Calculated properties

formula & space group & functional & lowest optical phonon at the zone centre (negative if imaginary) [cm⁻¹] \\
\hline
tetragonal SnNiPd & P4/nmm, no. 129 & SevenNet-l3i5 (machine-learned potential) & 59.63 \\